When an interstitial N2 molecule in amorphous In-Ga-Zn oxide (In:Ga:Zn = 1:1:4) (charge 0, as an N2 molecule, with N bonded to Zn at 2.44 Å, and N bonded to no metal) is calculated with DFT-r2SCAN (remark: a learned potential made the glass), the N-N bond length is 1.097 Å, the highest harmonic wavenumber of the defect's atoms, with the host held is 2344 cm-1 and the mean Bader charge of that N is -0.06 e.
We ran DFT-r2SCAN on a N$_{2}$ molecule at an interstitial site in amorphous InGaZnO with an In:Ga:Zn ratio of 2:3:1 (total charge 0, nitrogen present as molecular N$_{2}$, not bound to any metal atom) (remark: a learned potential made the glass) and found that its N-N bond length is 1.095 Å, its highest harmonic wavenumber of the defect's atoms, with the host held is 2365 cm-1 and its mean Bader charge of that N is -0.06 e.
When a N$_{2}$ molecule at an interstitial site in amorphous InGaZnO with an In:Ga:Zn ratio of 2:2:1 (total charge 0, nitrogen present as molecular N$_{2}$, not bound to any metal atom) is calculated with DFT-r2SCAN (remark: a learned potential made the glass), the N-N bond length is 1.097 Å, the highest harmonic wavenumber of the defect's atoms, with the host held is 2362 cm-1 and the mean Bader charge of that N is -0.04 e.
We ran DFT-r2SCAN on an interstitial N2 molecule in amorphous In-Ga-Zn oxide (In:Ga:Zn = 2:1:1) (charge 0, as an N2 molecule, with N bonded to no metal, and N bonded to no metal) (remark: a learned potential made the glass) and found that its N-N bond length is 1.097 Å, its highest harmonic wavenumber of the defect's atoms, with the host held is 2351 cm-1 and its mean Bader charge of that N is -0.04 e.
We ran DFT-r2SCAN on a single N$_{2}$ molecule in an interstitial position in amorphous 1:2 In-Ga oxide (charge 0, as an N2 molecule, with N bonded to In at 2.55 Å, and N bonded to Ga at 2.12 Å) (remark: a learned potential made the glass) and found that its N-N bond length is 1.093 Å, its highest harmonic wavenumber of the defect's atoms, with the host held is 2385 cm-1 and its mean Bader charge of that N is -0.07 e.
When an interstitial N2 molecule in amorphous Ga-Zn oxide (Ga:Zn = 1:1) (charge 0, as an N2 molecule, with N bonded to no metal, and N bonded to no metal) is calculated with DFT-r2SCAN (remark: a learned potential made the glass), the N-N bond length is 1.092 Å, the highest harmonic wavenumber of the defect's atoms, with the host held is 2399 cm-1 and the mean Bader charge of that N is -0.05 e.
We ran DFT-r2SCAN on a single N$_{2}$ molecule in an interstitial position in amorphous 1:1 In-Zn oxide (charge 0, as an N2 molecule, with N bonded to Zn at 2.37 Å, and N bonded to Zn at 2.17 Å, Zn at 2.36 Å) (remark: a learned potential made the glass) and found that its N-N bond length is 1.105 Å, its highest harmonic wavenumber of the defect's atoms, with the host held is 2245 cm-1 and its mean Bader charge of that N is -0.12 e.
We ran DFT-r2SCAN on an interstitial N2 molecule in amorphous In-Ga-Zn oxide (In:Ga:Zn = 5:1:6) (charge 0, as an N2 molecule, with N bonded to no metal, and N bonded to In at 2.57 Å) (remark: a learned potential made the glass) and found that its N-N bond length is 1.095 Å, its highest harmonic wavenumber of the defect's atoms, with the host held is 2367 cm-1 and its mean Bader charge of that N is -0.06 e.
We ran DFT-r2SCAN on a single N$_{2}$ molecule in an interstitial position in amorphous 1:5 In-Ga oxide (total charge 0, nitrogen present as molecular N$_{2}$, not bound to any metal atom) (remark: a learned potential made the glass) and found that its N-N bond length is 1.095 Å, its highest harmonic wavenumber of the defect's atoms, with the host held is 2372 cm-1 and its mean Bader charge of that N is -0.05 e.
When a N$_{2}$ molecule at an interstitial site in amorphous InGaZnO with an In:Ga:Zn ratio of 1:1:2 (charge 0, as an N2 molecule, with N bonded to no metal, and N bonded to Zn at 2.49 Å) is calculated with DFT-r2SCAN (remark: a learned potential made the glass), the N-N bond length is 1.098 Å, the highest harmonic wavenumber of the defect's atoms, with the host held is 2331 cm-1 and the mean Bader charge of that N is -0.07 e.